[rev-vdW-DF2//r2SCAN+rVV10] pristine GaN(10-10) after adsorption of 9.1 HBr/nm², removal of one surface atom as GaBr3(g), 0.99 nm² cell (remark: not checked against measurements; a rebuilt layer, which a real surface needn't reach; an upper bound): lowest removal energy found among the sites, with any ligands supplied by the surface = 0.56 eV
[r2SCAN molecular dynamics] bare α-SiO2 (quartz) (0001), siloxane-closed, one impact of a neutral 25 eV Ne atom, incident along the normal, aimed at a point 0.1 Å from the highest Si atom, on a line that passes 1.57 Å from O at the top and 1.51 Å from O 0.1 Å below the top, slab at 0 K, depths below the host's highest atom, negative above it (remark: one trajectory, not a mean): slab kinetic energy at 36.2 fs = 10.05 eV, slab kinetic energy at 44.9 fs = 7.87 eV, slab kinetic energy at 85.2 fs = 8.01 eV, slab kinetic energy at 253.5 fs = 6.27 eV
[r2SCAN] NiSi (MnP-type), (101) twin boundary, Co on Ni site, substituting for Ni 1.7 Å from the boundary plane, one solute atom per 1.01 nm² (remark: not checked against measurements): energy change on moving the solute from a substitutional site in bulk NiSi to the segregation site = 0.08 eV
[optB86b-vdW] bilayer of WSiGeN4 (N-Ge-N-W-N-Si-N from the bottom) on WSi2N4 in AbBcBbA CaAbAaC stacking, sites lettered from the bottom, anions in capitals, strained to a common lattice (remark: not checked against measurements): VBM relative to the vacuum level above = -4.775 eV, E_C − E_vac,top = -3.363 eV